Calculated properties

| crystal | symmetry | system | functional | remark | result |
|---|---|---|---|---|---|
| Y,Cl-codoped polar orthorhombic Hf₀.₅Zr₀.₅O₂ (Pca2₁) with Y on 6.25% of cation sites and Cl on 3.12% of anion sites | - | mechanically free, single Hf₁₅Zr₁₅Y₂O₆₂Cl₂ SQS, monodomain, long axis as 1, polarization as 3, sign of P taken from the fluorite reference | DFT-HSE06 | not checked against measurements | piezoelectric constant e33 -1.57 C/m²; piezoelectric constant e31 -2.13 C/m²; piezoelectric constant e32 -1.77 C/m²; piezoelectric constant e15 -0.35 C/m²; piezoelectric constant e24 0.47 C/m² |
| zinc blende Al0.75Sc0.25N with Si on 8.33% of the cation sites and C on 8.33% of the anion sites | - | stress-free, one quasi-random Al32Sc12Si4C4N44 cell | HSE06 on r²SCAN+rVV10 geometries | not checked against measurements | highest filled level relative to the wurtzite phase's (aligned at the anions) -0.04 eV; lowest empty level relative to the wurtzite phase's (aligned at the anions) -0.65 eV |
| SiO₂(101) (α-cristobalite, 4.9 single silanols/nm²) | - | band of the Si-O stretch of O bonded to Mo and Si (mixed with the Mo-O stretch of O bonded to Mo and Si; one mode per cell) at the reacting site after the step O-MoOCl3* + NH3 → O-MoOCl2(NH2)* + HCl (earlier: MoOCl4 binds at O-H and loses Cl as HCl), cell area 1.6 nm² | rev-vdW-DF2 | not checked against measurements; the product may have lower forms | infrared intensity (per cell, field normal to the surface) 150 km/mol |
| beta-gallium sesquioxide | - | Ge_Ga-N_O, charge +1, spin 1/2, on the Ga site with 4 O at a mean 1.84 Å and the O site with 3 Ga at a mean 1.87 Å, about C1 symmetry, nucleus: Ga with 4 O at 1.83 to 1.86 Å, 3.42 Å from the atom with the most spin | r²SCAN on HSE06 geometries | the isotropic part lacks core polarization; in a test radical the isotropic part was over 25% off the all-electron value | isotropic ⁶⁹Ga hyperfine coupling a -9.49 MHz; axial ⁶⁹Ga hyperfine coupling b (A∥ = a + 2b) 0.44 MHz |
| HfZrO4 | Pc | S on O's site, polar orthorhombic phase, Hf and Zr in alternate (001) planes, charge +1, spin 1/2, on the O site with 2 Hf and 1 Zr at a mean 2.11 Å, about C1 symmetry, nucleus: Zr with 6 O at 2.03 to 2.35 Å and 1 S at 2.50 Å, 2.5 Å from the atom with the most spin | PBEsol on HSE06 geometries | this charge is never the stable one; the isotropic part lacks core polarization | axial ⁹¹Zr hyperfine coupling b (A∥ = a + 2b) 0.27 MHz |
| non-crystalline In–Ga–Zn oxide with [In]:[Ga]:[Zn] = 2:1:3 | - | O atom (neighbours Zn at 1.92 Å (which has 4 O), Zn at 1.93 Å (4 O), In at 2.08 Å (5 O); 2.77 Å from the defect) at an O vacancy holding one H (charge -1; as H on metal; the missing O was bonded to 3 In and 1 Zn; nearest metals In at 2.0 Å, In at 2.1 Å, Zn at 2.4 Å, Zn at 3.2 Å and Zn at 3.2 Å) | LAK ΔSCF on r²SCAN geometries | not checked against measurements; a learned potential made the glass; it may ionize in a larger cell; metals trap two of the electrons, and in HSE06 such forms are almost never as stable as charge +1; includes a lasting rearrangement of the glass; without the cell's charged background, about 0.2 eV higher per unit of positive charge | core-level O 1s binding-energy shift (relative to its element's mean in the defect-free film) -1.14 eV |
| CuAu-I ordered InGaAs2 | P-4m2 | C on As's site next to C on As's site, In and Ga in alternate (001) planes (the real alloy is mostly random), charge +2, C1 symmetry, local vibrational mode: the 2nd highest of 4 found about its light atoms | DFT-r2SCAN | - | isotope shift of the harmonic wavenumber (¹³C in place of ¹²C at both of the defect's C) -14.4 cm-1 |
| amorphous ternary oxide containing gallium and zinc in a mole ratio of 1 to 2 | - | O atom (bonded to 2 Ga and 2 Zn; 3.63 Å from the defect) at an O vacancy holding one H (charge -1; as H on metal; the missing O was bonded to 1 Ga and 2 Zn; nearest metals Zn at 1.5 Å, Ga at 1.6 Å, Zn at 1.9 Å, Ga at 3.2 Å and Zn at 3.2 Å) | DFT-r2SCAN | not checked against measurements; a learned potential made the glass; metals trap two of the electrons, and in HSE06 such forms are almost never as stable as charge +1; without the cell's charged background, about 0.2 eV higher per unit of positive charge; with the core hole its sign may differ | initial-state O 1s binding-energy shift (relative to its element's mean in the defect-free film) 0.04 eV; initial-state O 1s binding-energy shift (relative to the same atom without the defect) -0.03 eV |
| clean Si(111)-2×2 with adatoms | - | reaction P(SiH3)3(g) → P(SiH3)2* + SiH3* (dissociative adsorption; P(SiH3)2 goes to the Si adatom and SiH3 to the Si rest atom) at an adatom and the nearest rest atom (bare Si and bare Si), 1.54 nm² cell | HSE06-D3(BJ)//r²SCAN+rVV10 | r2SCAN+rVV10 missed its lab check on barriers; a spin crossing wasn't calculated; its electronic state is in doubt; the surface has already gained unpaired spins | activation barrier (from the adsorbed state) 0.17 eV; overall barrier (largest rise from any state to a later one) 0.17 eV |
| amorphous ternary oxide containing indium and zinc in a mole ratio of 1 to 1 | - | O atom (neighbours Zn at 1.89 Å (which has 4 O), Zn at 1.96 Å (5 O), In at 2.06 Å (5 O)), sample 5, generated by quenching, no defect introduced, smeared by 1 eV, energy axis anchored to the peak position measured for ZnO | r²SCAN with half a core hole | not checked against measurements; a learned potential made the glass | peak cross-section of the O K-edge absorption (1st of 3 peaks) 0.87 Mb; peak cross-section of the O K-edge absorption (2nd of 3 peaks) 1.09 Mb; peak cross-section of the O K-edge absorption (3rd of 3 peaks) 0.56 Mb |
| cubic diindium trioxide | - | C_O-W_In, global-minimum configuration found for each charge state | DD-r²SCAN | not checked against measurements | relaxation volume (charge +1, Fermi level at the valence band top) -1.0 Å³; relaxation volume (charge +1, Fermi level at the conduction band bottom) 4.7 Å³; slope of the formation energy with tensile biaxial strain in the (001) plane (charge +1, Fermi level at the valence band top) 12 meV/%; slope of the formation energy with tensile strain under uniaxial stress along [110] (charge +1, Fermi level at the valence band top, minimum over orientations) -13 meV/%; slope of the formation energy with tensile strain under uniaxial stress along [110] (charge +1, Fermi level at the valence band top, maximum over orientations) 21 meV/% |
| baddeleyite-type hafnium(IV) oxide | - | Sn_Hf-W_Hf, charge 0, spin 1, about C1 symmetry, nucleus: W with 7 O at 2.02 to 2.19 Å, part of the defect and with the most spin | DD-PBE0 on HSE06 geometries | transition-metal guests' couplings missed their lab check; much of the isotropic part may be the PAW potential's error; the PAW potential made test molecules' isotropic parts too large; the orbital term is left out, and may be large; the isotropic part lacks core polarization | isotropic ¹⁸³W hyperfine coupling a -195 MHz |
| rhombohedral diantimony tritelluride | - | Re_Sb defect, at the chemical-potential limit giving the lowest formation energy, Δμ(Re) = -0.07 eV, Δμ(Sb) = 0 eV (elemental references) | r²SCAN+rVV10 with HSE06 band edges | an unsure finite-size correction; not checked against measurements | formation energy with Fermi level at valence band top (charge 0) 1.83 eV; formation energy with Fermi level at valence band top (charge -1) 2.21 eV |
| non-crystalline In–Ga–Zn oxide with [In]:[Ga]:[Zn] = 3:2:1 | - | O atom (bonded to 2 Ga and 1 Zn; 3.34 Å from the defect) at interstitial H (charge -1; as a hydroxyl; nearest metals In at 2.4 Å, Zn at 2.4 Å, In at 2.5 Å, Ga at 2.6 Å and In at 3.1 Å) | LAK on r²SCAN geometries | such values missed their lab check; a learned potential made the glass; metals trap two of the electrons, and in HSE06 such forms are almost never as stable as charge +1 | quadrupole coupling C_Q of ¹⁷O 4.58 MHz |
| amorphous In-Zn oxide (In:Zn = 1:3) | - | In atom (with a share of the trapped electrons; neighbours O at 2.14, 2.19 and 2.22 Å; nearest metal In at 2.86 Å; 1.79 Å from the defect) at an O vacancy (charge 0; the missing O was bonded to 3 In and 1 Zn; nearest metals In at 1.8 Å, In at 2.0 Å, Zn at 2.5 Å, In at 2.7 Å and In at 3.5 Å) | HSE06 on r²SCAN geometries | such values missed their lab check, which had only other elements; a learned potential made the glass; it may ionize in a larger cell | quadrupole coupling C_Q of ¹¹⁵In -309 MHz; field-gradient asymmetry η 0.62 |
| bare W(110) | - | ordered monolayer of the carboxylic acid C7H6O2 (R-COOH → RCOO* + ½ H2, R = phenyl), 4.04 molecules per nm², 2 per cell | BEEF-vdW on rev-vdW-DF2 geometries | not checked against measurements; a carboxylate has bent over, and binds through its carbon too; a ring has leant over, and binds through its carbons | reaction energy per molecule (from the uncoated surface and the gas, negative if favourable) -1.79 eV |
| non-crystalline In–Ga–Zn oxide with [In]:[Ga]:[Zn] = 2:3:1 | - | O atom (bonded to 2 In and 1 Ga; 2.92 Å from the defect) at an O vacancy (charge 0; the missing O was bonded to 1 In and 2 Ga; nearest metals In at 1.6 Å, Ga at 1.8 Å, Ga at 2.1 Å, In at 2.9 Å and In at 3.6 Å) | LAK on r²SCAN geometries | such values missed their lab check; a learned potential made the glass | quadrupole coupling C_Q of ¹⁷O -4.41 MHz |
| bare Cu(111) | - | one impact of a neutral 25 eV Xe atom, incident along the normal, on a line that passes 0.71 Å from Cu at the top and 1.90 Å from Cu at the top, slab at 0 K, at the moment of the greatest force on the projectile | r²SCAN molecular dynamics | one trajectory, not a mean | force on the projectile 30.8 eV/Å; distance from the projectile to the nearest Cu atom 1.76 Å; depth of the projectile (below the host's highest atom, negative above it) -1.38 Å; kinetic energy of the projectile 11.72 eV |
| hydrogenated amorphous silicon carbonitride (a-SiCN:H, 21 at.% H, Si₄₆N₃₂C₂₆H₂₈ cell) | - | one H2O molecule, at one cell's bottleneck, in a ring of 8 Si, 4 C and 4 N atoms, centred 1.68 Å from the nearest atom of the undisturbed glass, closest contact H to N 1.52 Å, at the transition state | r²SCAN+rVV10 | the glass is a bond-switching model; for the intact gas, which may also react with the glass | Bader charge of the molecule -0.08 e; longest bond length in the molecule 1.005 Å; largest displacement of an atom of the glass 0.42 Å; strain energy of the glass 0.53 eV |
| substitutional Ti on the Ta site 0.6 Å below the N-terminated ε-TaN(101̄1) surface | - | - | rev-vdW-DF2 | this method missed its lab check on pure metals | substitution energy (Ti taken from solid Ti, Ta returned to solid Ta) -1.31 eV; segregation energy (from the like site 3.7 Å deep, negative if this site is favored) -0.28 eV |
| gaseous Ga(SH)3 | - | name: tris(sulfanyl)gallium | binary-encounter-Bethe (BEB) theory on G0W0 levels//ωB97X-D3(BJ) | not checked against measurements | total electron-impact ionization cross section at 100 eV 14.4 Å²; total electron-impact ionization cross section at 200 eV 11.1 Å²; total electron-impact ionization cross section at 500 eV 6.47 Å²; total electron-impact ionization cross section at 1000 eV 3.96 Å² |
| Nb₂N (niobium subnitride) | P3̄1m | Ga interstitial migration | PBEsol on r²SCAN geometries | not checked against measurements | migration barrier (within the (001) plane) 1.64 eV; migration barrier (in all three dimensions) 3.19 eV; solution energy at the highest saddle (against bulk Ga) 6.11 eV; energy of the true interstitial above the lowest form, where it takes a host atom's site 0.38 eV; migration barrier as a true interstitial, never resting on a host atom's site 1.26 eV |
| SiH₂Cl₂ surface species on NiSi(010) with Ni and Si in the outermost layer (axis lengths b < a < c) | - | - | rev-vdW-DF2 | an adsorbate has partly split | shortest bond from adsorbate Cl to surface Si 2.19 Å; shortest bond from adsorbate Si to surface Si 2.37 Å; longest Cl-Si bond length within the adsorbate 2.67 Å |
| SiC (carborundum) | P6₃mc | Sn substituting for Si at the 90° Si-core basal Shockley partial, 4H polytype, Burgers vector 1/3⟨1-100⟩, line along ⟨11-20⟩, glide plane (0001), core structure: glide set, with the single-period reconstruction, one defect per 12.3 Å of line | DFT-r2SCAN | this method missed its lab check in Si | binding energy to the dislocation (positive if they attract, Fermi level 0.51 eV above the valence band) 0.81 eV; binding energy to the dislocation (positive if they attract, Fermi level 2.07 eV above the valence band) 0.81 eV |
| reaction TiI4(g) + 3/2 (CH3)3CNH2(g) → TiN(s) + CH3C(CH2)CH3(g) + 1/2 CH3C(CH3)NH(g) + 1/2 CH3I(g) + 7/2 HI(g) | - | - | rev-vdW-DF2 | this method missed its lab check, putting depositions too far uphill | electronic reaction energy 2.80 eV; reaction free energy with each gas at 1 bar (200 °C) 0.22 eV; reaction free energy with each gas at 1 bar (300 °C) -0.20 eV; reaction free energy with each gas at 1 bar (400 °C) -0.61 eV |
| amorphous In-Zn oxide (In:Zn = 1:2) | - | In atom (with a share of the trapped electrons; neighbours O at 2.10, 2.15 and 2.34 Å; nearest metal In at 2.91 Å; 3.73 Å from the defect) at interstitial H (charge -1; as a hydroxyl; nearest metals Zn at 2.4 Å, In at 2.5 Å, Zn at 2.6 Å, In at 2.7 Å and Zn at 2.7 Å) | DFT-r2SCAN | a learned potential made the glass; it may ionize in a larger cell; metals trap two of the electrons, and in HSE06 such forms are almost never as stable as charge +1 | gain of s electrons in the atom's sphere (relative to the same atom without the defect) 0.21 |
| Co substituted on the Al site at the Al₃Sc (L1₂) Σ11 (113)[11̄0] symmetric tilt boundary | - | solute coverage of 0.9 nm⁻² | LDA + Landauer transport | the same calculation in r2SCAN missed its lab check on pure metals' clean boundaries; the solute hardly binds there; the solute's site lies off the boundary plane; what a magnetic solute adds depends strongly on the functional; the functionals differ on the solute's moment; may not be converged; its magnetic state is unsure | specific resistance of one spin channel alone (spin up) 3.66 fΩ m²; specific resistance of one spin channel alone (spin down) 3.66 fΩ m² |
| ordered PbZr₀.₅Ti₀.₅O₃ | R3m | Ni_Zr defect, at the chemical-potential limit giving the lowest formation energy, Δμ(Ni) = -1.31 eV, Δμ(Zr) = -9.04 eV (elemental references) | r²SCAN with HSE06 band edges | not checked against measurements | formation energy with Fermi level at valence band top (charge +2) 0.61 eV; formation energy with Fermi level at valence band top (charge +1) 1.30 eV; formation energy with Fermi level at valence band top (charge 0) 1.16 eV; formation energy with Fermi level at valence band top (charge -1) 2.24 eV; formation energy with Fermi level at valence band top (charge -2) 3.21 eV; formation energy with Fermi level at valence band top (charge -4) 9.81 eV |
| bulk CoF2 | P42/mnm | etch reaction CoF2(s) + Hacac(g) → CoF(acac)(g) + HF(g) | HSE06-D3(BJ)//r²SCAN+rVV10 | only r2SCAN+rVV10 has a lab check's verdict | overall reaction energy per atom removed 2.25 eV |
| F-43m phase of AlP with Mg-for-Al substitution at 6.25% of the Al positions (doping level 1.5×10²¹ cm⁻³) | - | regularly spaced neutral dopants, constrained to the pristine r2SCAN cell | DFT-r2SCAN | not checked against measurements | mean linear lattice strain if the cell were freed 0.357 %; linear lattice strain per dopant density 2.35 Å³; calculated change in the band gap from the dopants' lattice strain alone 0.019 eV |
| As migration along the fcc Rh Σ11 (113)[11̄0] symmetric tilt GB | - | - | DFT-PBEsol | the same calculation in r2SCAN missed its lab check | activation energy including any defect formation (along [1-10]) 2.66 eV; activation energy including any defect formation (along [33-2]) 3.08 eV; activation energy in the easiest direction minus the bulk's -0.46 eV; activation energy in the easiest direction minus the bulk's, plus the segregation energy -0.96 eV |
| wurtzite AlN | P63mc | Be on Al's site next to Hf on Al's site, charge 0, atom: Be with 4 N at 1.79 to 1.91 Å, part of the defect | r²SCAN ΔSCF | such values missed their lab check, which had only other elements; functionals differ on Be's initial-state shifts | initial-state part of the Be 1s shift (relative to Be on Al's site at charge -1) 0.62 eV; final-state (screening) part of the Be 1s shift (relative to Be on Al's site at charge -1) 0.01 eV |